First-principles data

[r2SCAN on r2SCAN+rVV10 geometries] hydroxylated m-HfO2(-111) with terminal and bridging OH coverages of 2.3 and 2.3 nm⁻², surface Hf atom (bonded to 6 O, and to O of the adsorbate; 1.9 Å below the adsorbate-free surface's top heavy atom; one of 2 alike) beside intact adsorbed tricarbonyl(2,3-dimethylbutadiene)ruthenium, 0.76 nm⁻² coverage: Bader charge of Hf (ground state) = 2.65 e, Bader charge of Hf (with the core hole, counting its charge) = 2.79 e, range of the initial-state Hf 4f7/2 shifts over the like atoms (highest less lowest) = 0.12 eV